Computed values

| Formula | System | Theory | Remark | Result |
|---|---|---|---|---|
| gas-phase protolysis MoH2Cp2 + (CH3)2NNH2 → MoH(CH3N(CH3)NH)Cp2 + H2 | - | transition-state theory with Eckart tunneling on PW6B95-D3(BJ)//ωB97X-D3(BJ) | the same calculation in ωB97M-V missed its lab check on rates | log10(k_∞/cm³ molecule⁻¹ s⁻¹) at 100 °C -51.5; log10(k_∞/cm³ molecule⁻¹ s⁻¹) at 200 °C -43.9; log10(k_∞/cm³ molecule⁻¹ s⁻¹) at 300 °C -38.9; log10(k_∞/cm³ molecule⁻¹ s⁻¹) at 400 °C -35.4 |
| ligand redistribution BBr(CH2CH3)2(g) + Zn(C2H5)2(g) → B(CH2CH3)3(g) + Zn(C2H5)Br(g) | - | transition-state theory with Eckart tunneling on PW6B95-D3(BJ)//ωB97X-D3(BJ) | not checked against measurements; overstated, as the saddle lies below the reactants | log10(k_∞/cm³ molecule⁻¹ s⁻¹) at 100 °C -16.4; log10(k_∞/cm³ molecule⁻¹ s⁻¹) at 200 °C -16.4; log10(k_∞/cm³ molecule⁻¹ s⁻¹) at 300 °C -16.3; log10(k_∞/cm³ molecule⁻¹ s⁻¹) at 400 °C -16.3 |
| gas-phase reaction (C5H5)Rh(CH2CHCHCH2) + CH3OH → Rh(CH2CHCHCH2)(CH3O) + cyclopentadiene | - | transition-state theory with Eckart tunneling on ωB97M-V//ωB97X-D3(BJ) | this method missed its lab check on rates | log10(k_∞/cm³ molecule⁻¹ s⁻¹) at 100 °C -34.2; log10(k_∞/cm³ molecule⁻¹ s⁻¹) at 200 °C -29.7; log10(k_∞/cm³ molecule⁻¹ s⁻¹) at 300 °C -27.0; log10(k_∞/cm³ molecule⁻¹ s⁻¹) at 400 °C -25.1 |
| gas-phase protolysis Ru(MeCp)2 + CH3OH → Ru(CH3O)(MeCp) + MeCpH | MeCpH: 1-methylcyclopentadiene | transition-state theory with Eckart tunneling on ωB97M-V//ωB97X-D3(BJ) | this method missed its lab check on rates | log10(k_∞/cm³ molecule⁻¹ s⁻¹) at 100 °C -43.2; log10(k_∞/cm³ molecule⁻¹ s⁻¹) at 200 °C -36.5; log10(k_∞/cm³ molecule⁻¹ s⁻¹) at 300 °C -32.5; log10(k_∞/cm³ molecule⁻¹ s⁻¹) at 400 °C -29.7 |
| gas-phase protonolysis Ir(acac)(CO)2 + HBr → IrBr(CO)2 + Hacac | Hacac: acetylacetone (enol), acac: acetylacetonate | transition-state theory with Eckart tunneling on PBE0-D3(BJ)//ωB97X-D3(BJ) | the same calculation in ωB97M-V missed its lab check on rates | log10(k_∞/cm³ molecule⁻¹ s⁻¹) at 100 °C -21.5; log10(k_∞/cm³ molecule⁻¹ s⁻¹) at 200 °C -19.8; log10(k_∞/cm³ molecule⁻¹ s⁻¹) at 300 °C -18.7; log10(k_∞/cm³ molecule⁻¹ s⁻¹) at 400 °C -17.9 |
| the gas-phase protolysis Ga(CH3)I2 + HI → GaI3 + CH4 | - | transition-state theory with Eckart tunneling on PBE0-D3(BJ)//ωB97X-D3(BJ) | the same calculation in ωB97M-V missed its lab check on rates | log10(k_∞/cm³ molecule⁻¹ s⁻¹) at 100 °C -19.1; log10(k_∞/cm³ molecule⁻¹ s⁻¹) at 200 °C -18.0; log10(k_∞/cm³ molecule⁻¹ s⁻¹) at 300 °C -17.3; log10(k_∞/cm³ molecule⁻¹ s⁻¹) at 400 °C -16.8 |
| W(OH)3Cl2 + H2O → W(OH)4Cl + HCl (gas-phase protonolysis) | - | transition-state theory with Eckart tunneling on r2SCAN-D4//ωB97X-D3(BJ) | the same calculation in ωB97M-V missed its lab check on rates; a structure keeps a stray imaginary mode; strong spin-orbit coupling is left out | log10(k_∞/cm³ molecule⁻¹ s⁻¹) at 100 °C -14.3; log10(k_∞/cm³ molecule⁻¹ s⁻¹) at 200 °C -14.1; log10(k_∞/cm³ molecule⁻¹ s⁻¹) at 300 °C -14.0; log10(k_∞/cm³ molecule⁻¹ s⁻¹) at 400 °C -13.8 |
| the gas-phase oxidative addition Ru(cod)(CO)2 + CH3OH → RuH(CH3O)(cod)(CO)2 | cod: 1,5-cyclooctadiene | transition-state theory with Eckart tunneling on ωB97M-V//ωB97X-D3(BJ) | this method missed its lab check on rates; may be far slower at low pressure | log10(k_∞/cm³ molecule⁻¹ s⁻¹) at 100 °C -23.4; log10(k_∞/cm³ molecule⁻¹ s⁻¹) at 200 °C -21.8; log10(k_∞/cm³ molecule⁻¹ s⁻¹) at 300 °C -20.7; log10(k_∞/cm³ molecule⁻¹ s⁻¹) at 400 °C -19.8 |
| the gas-phase ligand exchange TaH(CH3)2Cl2 + BH3 → TaH2(CH3)Cl2 + BH2CH3 | - | transition-state theory with Eckart tunneling on CCSD(T)//ωB97X-D3(BJ) | not checked against measurements; in ωB97M-V at 300 °C it's limited by collisions, so only an upper bound; overstated, as the saddle lies below the reactants; the pair may be trapped as a complex; its basis overbinds saddles with such heavy atoms, so the barrier is probably too low | log10(k_∞/cm³ molecule⁻¹ s⁻¹) at 100 °C -9.2; log10(k_∞/cm³ molecule⁻¹ s⁻¹) at 200 °C -9.2; log10(k_∞/cm³ molecule⁻¹ s⁻¹) at 300 °C -9.2; log10(k_∞/cm³ molecule⁻¹ s⁻¹) at 400 °C -9.1 |
| gas-phase reaction Ni(dmap)2 + CH3 → Ni(CH3N(CH3)CH2C(CH3)O)(dmap) + CH4 | dmap: 1-dimethylamino-2-propoxide | transition-state theory with Eckart tunneling on ωB97M-V//ωB97X-D3(BJ) | not checked against measurements | log10(k_∞/cm³ molecule⁻¹ s⁻¹) at 100 °C -15.8; log10(k_∞/cm³ molecule⁻¹ s⁻¹) at 200 °C -15.1; log10(k_∞/cm³ molecule⁻¹ s⁻¹) at 300 °C -14.7; log10(k_∞/cm³ molecule⁻¹ s⁻¹) at 400 °C -14.3 |
| SiCl4 + CH3SH → SiCl3SCH3 + HCl (gas-phase protonolysis) | - | transition-state theory with Eckart tunneling on CCSD(T)//ωB97X-D3(BJ) | the same calculation in ωB97M-V missed its lab check on rates | log10(k_∞/cm³ molecule⁻¹ s⁻¹) at 100 °C -33.7; log10(k_∞/cm³ molecule⁻¹ s⁻¹) at 200 °C -29.5; log10(k_∞/cm³ molecule⁻¹ s⁻¹) at 300 °C -26.8; log10(k_∞/cm³ molecule⁻¹ s⁻¹) at 400 °C -24.8 |
| the gas-phase reaction MoCp2 + C6H5OH → MoH(OC6H5)Cp2 | second reactant: a molecular model of a phenolic hydroxyl; surface modeled: an oxidised carbon mask, or a resist | transition-state theory with Eckart tunneling on r2SCAN-D4//ωB97X-D3(BJ) | not checked against measurements; needs a change of spin, so may be far slower; another path, which needs no crossing of spins, may set the rate | log10 of the high-pressure-limit rate constant (cm³ molecule⁻¹ s⁻¹) for the singlet pathway at 100 °C -18.5; log10 of the high-pressure-limit rate constant (cm³ molecule⁻¹ s⁻¹) for the singlet pathway at 200 °C -18.1; log10 of the high-pressure-limit rate constant (cm³ molecule⁻¹ s⁻¹) for the singlet pathway at 300 °C -17.7; log10 of the high-pressure-limit rate constant (cm³ molecule⁻¹ s⁻¹) for the singlet pathway at 400 °C -17.4 |
| protonolysis channel of the gas-phase PtF6 + (CH3)3CNH2 reaction leading to Pt((CH3)3CNH)F5 + HF | - | transition-state theory with Eckart tunneling on ωB97M-V//ωB97X-D3(BJ) | this method missed its lab check on rates; in ωB97M-V at 300 °C it's limited by collisions, so only an upper bound; overstated, as the saddle lies below the reactants; strong spin-orbit coupling is left out | log10(k_∞/cm³ molecule⁻¹ s⁻¹) at 100 °C -9.5; log10(k_∞/cm³ molecule⁻¹ s⁻¹) at 200 °C -9.5; log10(k_∞/cm³ molecule⁻¹ s⁻¹) at 300 °C -9.4; log10(k_∞/cm³ molecule⁻¹ s⁻¹) at 400 °C -9.4 |
| protonolysis channel of the gas-phase WF6 + CH3C(O)OH reaction leading to W(CH3C(O)O)F5 + HF | - | transition-state theory with Eckart tunneling on CCSD(T)//ωB97X-D3(BJ) (ωB97X-V for some structures) | the same calculation in ωB97M-V missed its lab check on rates; its basis overbinds saddles with such heavy atoms, so the barrier is probably too low | log10(k_∞/cm³ molecule⁻¹ s⁻¹) at 100 °C -21.0; log10(k_∞/cm³ molecule⁻¹ s⁻¹) at 200 °C -19.6; log10(k_∞/cm³ molecule⁻¹ s⁻¹) at 300 °C -18.7; log10(k_∞/cm³ molecule⁻¹ s⁻¹) at 400 °C -18.0 |
| gas-phase ligand redistribution reaction SiH2(CH2CH3)(N(CH3)2) + Zn(C2H5)2 → SiH(CH2CH3)2(N(CH3)2) + ZnH(C2H5) | - | transition-state theory with Eckart tunneling on r2SCAN-D4//ωB97X-D3(BJ) | not checked against measurements | log10(k_∞/cm³ molecule⁻¹ s⁻¹) at 100 °C -27.3; log10(k_∞/cm³ molecule⁻¹ s⁻¹) at 200 °C -25.1; log10(k_∞/cm³ molecule⁻¹ s⁻¹) at 300 °C -23.6; log10(k_∞/cm³ molecule⁻¹ s⁻¹) at 400 °C -22.6 |
| gas-phase oxidative addition Cu(hfac) + H2O → CuH(hfac)(OH) | hfac: hexafluoroacetylacetonate | transition-state theory with Eckart tunneling on PW6B95-D3(BJ)//ωB97X-D3(BJ) | the same calculation in ωB97M-V missed its lab check on rates; in ωB97M-V at 300 °C it's limited by the product's own Gibbs energy, so only an upper bound; a species has a lower, rearranged form; may be far slower at low pressure | log10(k_∞/cm³ molecule⁻¹ s⁻¹) at 100 °C -30.9; log10(k_∞/cm³ molecule⁻¹ s⁻¹) at 200 °C -27.2; log10(k_∞/cm³ molecule⁻¹ s⁻¹) at 300 °C -24.8; log10(k_∞/cm³ molecule⁻¹ s⁻¹) at 400 °C -23.0 |
| the gas-phase protolysis SiH3N(CH3)2 + CH3CH2OH → SiH2(N(CH3)2)(OCH2CH3) + H2 | - | transition-state theory with Eckart tunneling on PBE0-D3(BJ)//ωB97X-D3(BJ) | the same calculation in ωB97M-V missed its lab check on rates | log10(k_∞/cm³ molecule⁻¹ s⁻¹) at 100 °C -29.1; log10(k_∞/cm³ molecule⁻¹ s⁻¹) at 200 °C -26.3; log10(k_∞/cm³ molecule⁻¹ s⁻¹) at 300 °C -24.4; log10(k_∞/cm³ molecule⁻¹ s⁻¹) at 400 °C -23.1 |
| gas-phase abstraction Ir(ethylcyclopentadienyl)(CO)2 + OH → Ir(cyclo[C(CH2CH2)CHCHCHCH])(CO)2 + H2O | - | transition-state theory with Eckart tunneling on PBE0-D3(BJ)//ωB97X-D3(BJ) | not checked against measurements | log10(k_∞/cm³ molecule⁻¹ s⁻¹) at 100 °C -10.9; log10(k_∞/cm³ molecule⁻¹ s⁻¹) at 200 °C -11.5; log10(k_∞/cm³ molecule⁻¹ s⁻¹) at 300 °C -11.7; log10(k_∞/cm³ molecule⁻¹ s⁻¹) at 400 °C -11.9 |
| AlH(CH3)2 + HBr → AlH(CH3)Br + CH4 (gas-phase protonolysis) | - | transition-state theory with Eckart tunneling on r2SCAN-D4//ωB97X-D3(BJ) | the same calculation in ωB97M-V missed its lab check on rates | log10(k_∞/cm³ molecule⁻¹ s⁻¹) at 100 °C -11.0; log10(k_∞/cm³ molecule⁻¹ s⁻¹) at 200 °C -11.4; log10(k_∞/cm³ molecule⁻¹ s⁻¹) at 300 °C -11.6; log10(k_∞/cm³ molecule⁻¹ s⁻¹) at 400 °C -11.7 |
| RuCl3F + HF → RuCl2F2 + HCl (gas-phase protonolysis) | - | transition-state theory with Eckart tunneling on ωB97M-V//ωB97X-D3(BJ) | this method missed its lab check on rates; a ground state's spin is unsure; needs a change of spin, so may be far slower; another path, which needs no crossing of spins, may set the rate | log10 of the rate constant in cm³ molecule⁻¹ s⁻¹ (100 °C, quintet path, high-pressure limit) -17.9; log10 of the rate constant in cm³ molecule⁻¹ s⁻¹ (200 °C, quintet path, high-pressure limit) -16.8; log10 of the rate constant in cm³ molecule⁻¹ s⁻¹ (300 °C, quintet path, high-pressure limit) -16.0; log10 of the rate constant in cm³ molecule⁻¹ s⁻¹ (400 °C, quintet path, high-pressure limit) -15.4 |
| gas-phase protolysis Sc(Me-amd)Cp2 + HCl → ScCp2Cl + HMe-amd | HMe-amd: N,N'-dimethylacetamidine, Me-amd: N,N'-dimethylacetamidinate | transition-state theory with Eckart tunneling on PBE0-D3(BJ)//ωB97X-D3(BJ) | the same calculation in ωB97M-V missed its lab check on rates; overstated, as the saddle lies below the reactants | log10(k_∞/cm³ molecule⁻¹ s⁻¹) at 100 °C -13.5; log10(k_∞/cm³ molecule⁻¹ s⁻¹) at 200 °C -13.8; log10(k_∞/cm³ molecule⁻¹ s⁻¹) at 300 °C -14.0; log10(k_∞/cm³ molecule⁻¹ s⁻¹) at 400 °C -14.1 |
| insertion reaction SiF4 + GeH2 → GeH2FSiF3 in the gas phase | - | transition-state theory with Eckart tunneling on PBE0-D3(BJ)//ωB97X-D3(BJ) | the same calculation in ωB97M-V missed its lab check on rates; may be far slower at low pressure | log10(k_∞/cm³ molecule⁻¹ s⁻¹) at 100 °C -17.8; log10(k_∞/cm³ molecule⁻¹ s⁻¹) at 200 °C -16.8; log10(k_∞/cm³ molecule⁻¹ s⁻¹) at 300 °C -16.0; log10(k_∞/cm³ molecule⁻¹ s⁻¹) at 400 °C -15.5 |
| gas-phase protolysis Rh(CH2CHCHCH2)Cp + CH3C(O)OH → Rh(CH2CHCHCH2)(CH3C(O)O) + CpH | - | transition-state theory with Eckart tunneling on ωB97M-V//ωB97X-D3(BJ) | this method missed its lab check on rates | log10(k_∞/cm³ molecule⁻¹ s⁻¹) at 100 °C -31.5; log10(k_∞/cm³ molecule⁻¹ s⁻¹) at 200 °C -28.1; log10(k_∞/cm³ molecule⁻¹ s⁻¹) at 300 °C -25.9; log10(k_∞/cm³ molecule⁻¹ s⁻¹) at 400 °C -24.3 |
| AlH(CH3O)(CH3) + CH3OH → AlH(CH3O)2 + CH4 (gas-phase protonolysis) | - | transition-state theory with Eckart tunneling on ωB97M-V//ωB97X-D3(BJ) | this method missed its lab check on rates; overstated, as the saddle lies below the reactants | log10(k_∞/cm³ molecule⁻¹ s⁻¹) at 100 °C -13.1; log10(k_∞/cm³ molecule⁻¹ s⁻¹) at 200 °C -13.4; log10(k_∞/cm³ molecule⁻¹ s⁻¹) at 300 °C -13.6; log10(k_∞/cm³ molecule⁻¹ s⁻¹) at 400 °C -13.6 |